r2SCAN predicts that an O atom (bonded to 1 In, 1 Ga and 1 Zn; 2.88 Å from the defect) at an O vacancy holding one H (charge -1; as H on metal; the missing O was bonded to 1 In, 1 Ga and 1 Zn; nearest metals Ga at 1.7 Å, Zn at 1.9 Å, Zn at 2.9 Å, In at 3.2 Å and In at 3.6 Å) in amorphous InGaZnO4 of low density (5.24 g/cm³) (remark: such values missed their lab check; a learned potential made the glass; it may ionize in a larger cell; metals trap two of the electrons, and in HSE06 such forms are almost never as stable as charge +1) has a C_Q (e²qQ/h) of ¹⁷O of 5.17 MHz and an asymmetry η$_Q$ of the quadrupole coupling tensor of 0.29.